K5Ni2O4F (space group No. 129)
functional: r2SCAN+U
volume: 19.5 Å³ per atom

Ta4CrC4 (space group No. 87)
functional: r2SCAN meta-GGA
volume: 12.0 Å³ per atom

MgZnNi3O8 (space group No. 166)
functional: r2SCAN+U
volume: 10.5 Å³ per atom

In6Ga (space group No. 123)
functional: r2SCAN meta-GGA
volume: 25.9 Å³ per atom